Calculated properties

crystal  symmetry  case  method  remark  lowest optical phonon frequency at Γ (imaginary shown as negative) [cm-1]
monoclinic C₂₄H₁₆  P2₁  at 8 GPa  r2SCAN+D3(BJ)  doubtful: the cell isn't fully relaxed  47.33